BaCoZn3 (Pm-3m); SevenNet-l3i5 (machine-learned potential); compression modulus 58 GPa
YbMn2Ge2 (I4/mmm), +1.6% biaxial strain in the (001) plane; PET-OMat-S (machine-learned potential) (remark: not the ground state); energy difference ΔE with respect to the unstrained lattice 4.935 meV/atom; average in-plane stress (tensile positive) 2.896 GPa
Ta3Ti3In2 (I4mm); DFT (r2SCAN); C33 182.4 GPa; C44 94.11 GPa; Voigt-Reuss-Hill Poisson ratio ν$_{VRH}$ 0.285; longitudinal sound velocity v$_l$ (polycrystalline) 4.686 km/s; polycrystalline transverse sound velocity 2.567 km/s; elastic-constant Debye temperature T$_D$ 322.8 K
intermetallic HfCrRuAl (F-43m, #216); r2SCANh; calculated E$_{gap}$ 0.67 eV
barium silver gold oxide (Ba$_4$AgAuO$_6$) (Cmcm, #63); DFT (PBEsol); calculated direct gap E$_g$,dir 1.976 eV
Cu$_2$Ag$_2$EuNaGe$_4$ (C222, #21); SevenNet-0 (machine-learned potential) (remark: without LO-TO splitting); ω$_{max}$(Γ) 225 cm^-1
intermetallic Ca$_5$Pb$_4$Al (P4/mmm, #123); DFT (r2SCAN) (remark: doubtful: the k-mesh, or the interpolation on it, may be too coarse); cell length a 3.734 angstrom; cell parameter along the c axis 20.74 angstrom
CaAgSe2 (P4/mmm); SevenNet-l3i5 (machine-learned potential); compression modulus 59 GPa
intermetallic Sc$_2$NiCu$_2$ (I4/mmm, #139); DFT (LDA); mean density of states in a window of roughly ±0.2 eV centred on E$_F$ 0.527 states/eV per atom
lanthanum copper oxide (LaCu$_3$O$_4$) (Pm-3n, #223), at p = 4 GPa; DFT (r2SCAN); cell length a 5.698 angstrom; density 7.066 g/cm3; nearest-neighbor distance averaged over all atoms 2.071 angstrom; shortest La nearest-neighbour distance 2.467 angstrom; longest La–neighbour distance in the first coordination sphere 2.467 angstrom; relative volume change -2.278 %
Pb2FeTaO6 (Pmm2), +2% uniaxial strain along [001]; LAK (remark: not the ground state); calculated E$_{gap}$ 0.76 eV
CaRb$_2$Br$_2$I$_2$ (I4/mmm, #139); PET-MAD-S 1.6 (machine-learned potential) (remark: without LO-TO splitting); ω$_{max}$(Γ) 228 cm^-1